First-principles data

With r²SCAN+rVV10, we obtain for Na2S4W in I-42m, tetragonal a net magnetization of 0.00 μ_B/atom.